Simulation summary

Within vdW-DF3-opt1, HfPt2S6 (space group R-3) is found to have an energy of formation of -0.9 eV/atom.
Within hybrid DFT (HSE06), the (100) surface of Co2Ni8Zn (space group C2/m) (6.1 Å film) is found to have a net moment of 1.0 μB/atom.
Within DFT (r2SCAN), Ga substituting for Al (2-fold site) in RhAl3 (space group P42/mnm) (1 in 24) is found to have a substitution energy of 0.2 eV.
Within hybrid DFT (HSE06), the (100) monoclinic YHOSe surface (space group No. 11) (10.3 Å slab) is found to have a calculated smallest direct gap of 3.598 eV.